Calculated properties

Formula  Space group  Functional  Result
cubic OsBe4Si (osmium beryllium silicide)  F-43m, no. 216  the RPA on formation and cohesion (on PBEsol's orbitals)  cohesive energy in the random-phase approximation 4.52 eV/atom; RPA formation energy -0.32 eV/atom
Pt8In2As  P4/mmm  DFT (r2SCAN)  net magnetic moment μ 0.00 Bohr magnetons per atom
hexagonal ThZnGe (thorium zinc germanide)  P6_3/mmc, no. 194  DFT-PBE  ρ 9.39 g cm⁻³; formation energy with respect to competing phases -59 meV atom⁻¹; energy of cohesion 4.32 eV/atom; DOS at the Fermi level 0.23 per eV per atom
tetragonal CrPd3Zn2 intermetallic  P4/mmm, no. 123  DFT-PBE  net magnetic moment μ 0.00 Bohr magnetons per atom